Calculated properties

compound & symmetry & case & theory & remark & result \\
\hline
rutile RuO$_{2}$ & - & neutral vacancy on the Ru sublattice, 24-atom cell, Ru-rich & vdW-DF-cx & doubtful: it includes the strain energy of another functional's geometry & ΔE$_{f}$ 3.20 eV \\
cubic SiGe$_{7}$ & P$\bar{4}$3m & - & r2SCAN & doubtful: it includes the strain energy of another functional's geometry & E$_{f}$ 0.01 eV atom⁻¹ \\
hexagonal AlZr & P$\bar{6}$m2 & (11$\bar{2}$0) slab, 7.7 Å film & vdW-DF & - & density of electronic states g(E) within roughly 0.2 eV on either side of the Fermi level 0.788 states/eV per atom \\
Si2GeC & P-4m2 & - & PBE & - & density of electronic states g(E) within roughly 0.4 eV on either side of the Fermi level 0.182 states/eV per atom \\